{"compound": "ordered Ge0.1Sn0.9", "space_group": "R3m", "system": "+3% biaxial strain in the (0001) plane", "method": "SevenNet-l3i5 (machine-learned potential)", "energy relative to the unstrained cell [meV/atom]": 6.636, "mean in-plane stress, positive in tension [GPa]": 1.010}
{"compound": "ordered Ge0.375Si0.625", "space_group": "R3m", "system": "+0.8% uniaxial strain along [0001]", "method": "r2SCAN meta-GGA", "energy relative to the unstrained cell [meV/atom]": 0.750, "uniaxial stress, positive in tension [GPa]": 1.423}
{"compound": "AgHg2InSe4", "space_group": "I-42m", "system": "-1% biaxial strain in the (001) plane", "method": "r2SCAN meta-GGA", "energy relative to the unstrained cell [meV/atom]": 0.694, "mean in-plane stress, positive in tension [GPa]": -0.376}
{"compound": "hexagonal cadmium sulfide", "system": "-2% uniaxial strain along [11-20]", "method": "DFT (PBEsol)", "energy relative to the unstrained cell [meV/atom]": 1.699, "uniaxial stress, positive in tension [GPa]": -1.004}
{"compound": "2H-YCuO2", "space_group": "P6_3/mmc", "system": "-0.5% biaxial strain in the (0001) plane", "method": "r2SCAN meta-GGA", "energy relative to the unstrained cell [meV/atom]": 0.480, "mean in-plane stress, positive in tension [GPa]": -1.012}
{"compound": "TaAsO5", "space_group": "P4/nmm", "system": "-3.6% uniaxial strain along [110]", "method": "PET-OMAD-S (machine-learned potential)", "energy relative to the unstrained cell [meV/atom]": 7.614, "uniaxial stress, positive in tension [GPa]": -5.072}
{"compound": "ordered Sn0.4Ge0.6S0.4Se0.6", "space_group": "R3m", "system": "-2.25% uniaxial strain along [0001]", "method": "r2SCAN+rVV10", "energy relative to the unstrained cell [meV/atom]": 0.913, "uniaxial stress, positive in tension [GPa]": -0.571}
{"compound": "Al2GeTe", "space_group": "I-42d", "system": "+1.5% shear strain between [100] and [001]", "method": "DFT (PBEsol)", "energy relative to the unstrained cell [meV/atom]": 0.681, "shear stress [GPa]": 0.547}
{"compound": "LiSc2TaO6", "space_group": "R3", "system": "+1.5% biaxial strain in the (0001) plane", "method": "optPBE-vdW", "energy relative to the unstrained cell [meV/atom]": 4.618, "mean in-plane stress, positive in tension [GPa]": 4.394}
{"compound": "ordered Mg0.75Zn0.25O", "space_group": "P3m1", "system": "-1% uniaxial strain along [0001]", "method": "r2SCAN meta-GGA", "energy relative to the unstrained cell [meV/atom]": 0.609, "uniaxial stress, positive in tension [GPa]": -1.640}
{"compound": "ordered Sn0.25Si0.75", "space_group": "Imm2", "system": "+1.6% uniaxial strain along [001]", "method": "r2SCAN+rVV10", "energy relative to the unstrained cell [meV/atom]": 2.534, "uniaxial stress, positive in tension [GPa]": 2.188}
{"compound": "spinel cadmium indate", "system": "-1.2% biaxial strain in the (111) plane", "method": "r2SCAN meta-GGA", "energy relative to the unstrained cell [meV/atom]": 3.095, "mean in-plane stress, positive in tension [GPa]": -2.999}
{"compound": "TaVIr2O8", "space_group": "Immm", "system": "-1% biaxial strain in the (001) plane", "method": "HSE06 hybrid DFT", "remark": "doubtful", "energy relative to the unstrained cell [meV/atom]": 5.056, "mean in-plane stress, positive in tension [GPa]": -7.752}
{"compound": "TiMnRhGe", "space_group": "F-43m", "system": "+1.6% biaxial strain in the (001) plane, other dimensions held", "method": "r2SCAN meta-GGA", "energy relative to the unstrained cell [meV/atom]": 10.45, "mean in-plane stress, positive in tension [GPa]": 7.682}
{"compound": "Al3PSb2", "space_group": "Imm2", "system": "+4.5% biaxial strain in the (001) plane", "method": "r2SCAN meta-GGA", "energy relative to the unstrained cell [meV/atom]": 30.56, "mean in-plane stress, positive in tension [GPa]": 3.965}
{"compound": "ordered Hf0.5Zr0.5S2", "space_group": "P2/m", "system": "-3% uniaxial strain along [010], other dimensions held", "method": "rVV10", "energy relative to the unstrained cell [meV/atom]": 9.237, "uniaxial stress, positive in tension [GPa]": -4.394}
{"compound": "ScAlPAs", "space_group": "R3m", "system": "-0.5% biaxial strain in the (11-20) plane", "method": "DFT (PBEsol)", "energy relative to the unstrained cell [meV/atom]": 0.388, "mean in-plane stress, positive in tension [GPa]": -0.514}
{"compound": "MoN2 (molybdenum dinitride)", "space_group": "P6_3/mmc", "system": "+1.6% uniaxial strain along [1-100]", "method": "PET-OMat-S (machine-learned potential)", "energy relative to the unstrained cell [meV/atom]": 3.481, "uniaxial stress, positive in tension [GPa]": 7.737}
{"compound": "RbCaH2F", "space_group": "P4/mmm", "system": "+1.6% uniaxial strain along [100]", "method": "DFT (PBEsol)", "energy relative to the unstrained cell [meV/atom]": 0.731, "uniaxial stress, positive in tension [GPa]": 0.812}
{"compound": "Li2SnO3 (lithium stannate)", "space_group": "Cmmm", "system": "+2.4% uniaxial strain along [100]", "method": "DFT-LDA", "energy relative to the unstrained cell [meV/atom]": 4.428, "uniaxial stress, positive in tension [GPa]": 5.513}
{"compound": "PtSSe", "space_group": "C2/m", "system": "-1.2% biaxial strain in the (100) plane", "method": "rev-vdW-DF2", "energy relative to the unstrained cell [meV/atom]": 3.581, "mean in-plane stress, positive in tension [GPa]": -2.224}
{"compound": "AgBC4N4", "space_group": "P-43m", "system": "+0.75% uniaxial strain along [111]", "method": "PET-MAD-S 1.6+D3(BJ) (machine-learned potential)", "energy relative to the unstrained cell [meV/atom]": 0.014, "uniaxial stress, positive in tension [GPa]": 0.100}
{"compound": "In5P2As2Sb", "space_group": "Cm", "system": "+1.6% uniaxial strain along [100], other dimensions held", "method": "GFN1-xTB (tight binding)", "energy relative to the unstrained cell [meV/atom]": 1.824, "uniaxial stress, positive in tension [GPa]": 1.290}
{"compound": "ordered MgS0.5Se0.5", "space_group": "R-3m", "system": "+1% biaxial strain in the (0001) plane", "method": "DFT (PBEsol)", "energy relative to the unstrained cell [meV/atom]": 1.711, "mean in-plane stress, positive in tension [GPa]": 1.472}